{"formula": "Sc4IrNi2Zn", "sg": "R-3m", "case": "neutral Zn-on-Ir antisite, 32-atom cell", "xc": "DFT-r2SCAN", "average outward displacement of the defect's nearest neighbors [Å]": 0.038, "max. displacement of host atoms [Å]": 0.049}